First-principles data

## Cmcm HfSi2(001) on F-43m ScPdSb(110)
r²SCAN+rVV10 results
remark: this method failed a lab check: work of separation
work of separation per unit area: 2.08 J/m^2

## Cd on AlGaN2(000-1)
r²SCAN results
interface energy per unit area: 1.65 J/m^2

## 1L gallium selenide/rhodium(100) interface
r²SCAN+rVV10 with HSE06 band edges results
remark: this method failed a lab check: a barrier's change between two contacts, against spectra
Schottky barrier to the conduction band: 1.082 eV
Schottky barrier to the valence band: 1.906 eV

## MgS₀.₅Se₀.₄₃₇₅Te₀.₀₆₂₅–In₀.₄₃₇₅Ga₀.₅₆₂₅As₀.₈₁₂₅P₀.₁₂₅Sb₀.₀₆₂₅ heterointerface grown on InP(110)
HSE06 + spin-orbit coupling results
barrier height for holes going from MgS₀.₅Se₀.₄₃₇₅Te₀.₀₆₂₅ to In₀.₄₃₇₅Ga₀.₅₆₂₅As₀.₈₁₂₅P₀.₁₂₅Sb₀.₀₆₂₅: -1.743 eV
computed bandgap of MgS₀.₅Se₀.₄₃₇₅Te₀.₀₆₂₅: 3.305 eV
computed bandgap of In₀.₄₃₇₅Ga₀.₅₆₂₅As₀.₈₁₂₅P₀.₁₂₅Sb₀.₀₆₂₅: 0.589 eV

## P63/mmc PtSb(10-10) on P213 RuSi(110)
r²SCAN+rVV10 results
remark: this method failed a lab check: work of separation
work of separation per unit area: 2.37 J/m^2

## SiGe(110) [F-43m] with a niobium digermanide (10-10) [P6₂22] overlayer
r²SCAN+rVV10 results
remark: this method failed a lab check: work of separation
work of separation per unit area: 2.19 J/m^2

## silicon(110) [Fd-3m] deposited on silver metagermanate (001) [P2₁2₁2₁]
r²SCAN+rVV10 with HSE06 band edges results
barrier height for holes going from Si to Ag₂GeO₃: 0.88 eV
barrier height for electrons going from Ag₂GeO₃ to Si: 0.75 eV

## crystalline ruthenium electrode on hafnium silicate, with 7 interfacial O atoms per nm²
r²SCAN results
remark: a learned potential made the glass
Φm of the separated electrode: 6.000 eV
work of separation W_sep without relaxation: 0.790 J/m^2

## bilayer CuC3NH4I
r²SCAN+rVV10 results
remark: this method failed a lab check: normal stiffness
kn: 33.0 GPa/nm

## platinum ditelluride on α-Ga₂O₃(0001)
r²SCAN with HSE06 band edges results
remark: this method failed its lab check
Schottky barrier to the conduction band: 2.43 eV
Schottky barrier to the valence band: 2.20 eV

## YRh₂(110) [Fd-3m]/Ba₂ZnBi₂(011) [Ibam]
r²SCAN+rVV10 with HSE06 band edges results
remark: this method failed a lab check: a barrier's change between two metals on one substrate
Schottky barrier to the conduction band: 0.38 eV
Schottky barrier to the valence band: -0.35 eV

## Sc in place of Ni at the interface of NiSi(001) on Si(001), 1.12×10¹⁴ per cm²
HSE06 results
remark: another sort of site lies lower; a nearly equal site gives another shift; the contact is strongly strained; an idealized interface; the same calculation in r2SCAN failed its lab check
relative energy of the interface interstitial (main interface site as zero): -0.07 eV
substitutional site energy on the Ni site at the interface, relative to the main interface site: 0.00 eV
energy relative to the main interface site (Ni site, third atomic layer of NiSi): 0.12 eV
E(Ni site, bulk NiSi) − E(main interface site): 2.65 eV

## Si₃Ge(112) [P-4m2] [diamond structure (110)] with a Pt₃Ge(112) [I4/mcm] overlayer
r²SCAN+rVV10 results
shortest film–substrate distance: 2.33 Å
interface dipole Δ: 0.38 eV

## Hg0.6875Mg0.3125Se0.625Te0.375/CdSe0.6875Te0.3125 on Zn0.5625Mg0.4375Te(001)
HSE06 + spin-orbit coupling results
barrier height for electrons going from Hg₀.₆₈₇₅Mg₀.₃₁₂₅Se₀.₆₂₅Te₀.₃₇₅ to CdSe₀.₆₈₇₅Te₀.₃₁₂₅: 0.445 eV
barrier height for holes going from Hg₀.₆₈₇₅Mg₀.₃₁₂₅Se₀.₆₂₅Te₀.₃₇₅ to CdSe₀.₆₈₇₅Te₀.₃₁₂₅: 0.175 eV
computed bandgap of Hg₀.₆₈₇₅Mg₀.₃₁₂₅Se₀.₆₂₅Te₀.₃₇₅: 0.524 eV
computed bandgap of CdSe₀.₆₈₇₅Te₀.₃₁₂₅: 1.143 eV

## tellurium dioxide (101) [P4₁2₁2] with a ruthenium diantimonide (110) [Pnnm] overlayer
r²SCAN+rVV10 results
work of separation per unit area: 0.61 J/m^2
shortest film–substrate distance: 2.14 Å
interface dipole Δ: -0.11 eV

## copper niobium selenide (110) [P-43m] with a hafnium(10-11) [P6₃/mmc] overlayer
r²SCAN+rVV10 results
remark: this method failed a lab check: work of separation
work of separation per unit area: 2.46 J/m^2